First-principles data

Q: What does PET-OMat-S (machine-learned potential) give for ZnSnS2 [Pmmm, no. 47] (remark: without LO-TO splitting)?
A: The maximum zone-center phonon frequency (no LO-TO splitting) is 272 cm-1.

Task: estimate the HSE06@PBE result for PbMgS2 [P3m1] (at 8 GPa).
Answer: calculated lowest direct bandgap 1.603 eV

Task: estimate the rev-vdW-DF2 result for MnPt2Se6 [C2/m, no. 12] (in the ferromagnetic phase).
Answer: calculated VBM–CBM gap 0.00 eV

Task: estimate the MS-PBEl result for C24H16F4I2N2 [P-1, no. 2] (ε_[010] = +1.2%, uniaxial).
Answer: calculated lowest direct bandgap 3.508 eV

Task: estimate the EAM (force field) result for Ag8Cu [C2/m, no. 12] (+3% (100) biaxial strain).
Answer: strain energy per atom 13.95 meV/atom and direction-averaged in-plane stress σ_ip (positive for tension) 4.281 GPa

Task: estimate the GW (G0W0 from r²SCAN) result for LaSeH [P-6m2, no. 187].
Answer: calculated lowest direct bandgap 3.666 eV

Task: estimate the SevenNet-l3i5 (machine-learned potential) result for Ti6CoS2 [P-62m, no. 189].
Answer: heat of formation -0.81 eV per atom

Q: What does MACE-MPA-0 (machine-learned potential) give for Zr2PbB [R-3m, no. 166] (remark: without LO-TO splitting)?
A: The maximum zone-center phonon frequency (no LO-TO splitting) is 427 cm-1.

Task: estimate the HSE06 result for Ca2Ir4ZnSn3 [P-4m2, no. 115].
Answer: heat of formation -0.49 eV per atom

Q: What does r2SCAN give for ScHfNi4Si2 [Amm2, no. 38]?
A: The calculated VBM–CBM gap is 0.00 eV.

Q: What does r2SCAN give for TiPt2Al [P4/mmm, no. 123] (-2% (001) biaxial strain)?
A: The strain perpendicular to the (001) plane is 2.554 %.

Task: estimate the MACE-MPA-0 (machine-learned potential) result for V3Cr2C2N3 [R3m, no. 160].
Answer: minimum optical phonon frequency ω_min at the Γ point (imaginary modes negative) -56.71 cm-1

Task: estimate the r2SCAN result for Zr8Zn2GaPd [P422, no. 89].
Answer: electronic DOS in a window of about ±0.4 eV centered on the Fermi energy 1.139 states/eV per atom

Q: What does PBEsol+DMFT give for CoNiAl [P3m1]?
A: The largest local d moment surviving at long times in the paramagnet is 1.040 μB, the maximum equal-time d-shell moment is 1.692 μB and the QP mass enhancement is 2.245.

Q: What does LDA give for BaCu2P2 [I4/mmm]?
A: The electronic DOS in a window of about ±0.2 eV centered on the Fermi energy is 0.497 states/eV per atom.

Task: estimate the vdW-DF-cx result for In2B2P3As [P3m1, no. 156].
Answer: heat of formation 0.06 eV per atom